Computed values

a Si vacancy near the interface of SiO2 on 4H-SiC(11-20) (in 4H-SiC, 3.8 Å from interface 2, site coordinated by 4 C) was studied in r²SCAN (remark: one site in one model; the defect moves or rebonds away from this site; the same calculation in HSE06 missed its lab check), where its thermodynamic charge-state transition energy (+2/+1) measured from the valence band top of 4H-SiC equals 0.88 eV, its thermodynamic charge-state transition energy (+1/0) measured from the valence band top of 4H-SiC equals 1.64 eV and its thermodynamic charge-state transition energy (0/-1) measured from the valence band top of 4H-SiC equals 1.20 eV.